| Crystal | Space group | System | Method | Result |
|---|---|---|---|---|
| Pb₄S₃Te | C2/m | uniaxially strained by +0.75% along [100] | HSE06 | theoretical smallest direct gap 1.005 eV; energy relative to the unstrained cell 0.238 meV/atom; uniaxial stress, positive in tension 0.388 GPa |
| C10F8 | P21/c | - | r2SCAN+D4 | theoretical band gap 3.25 eV |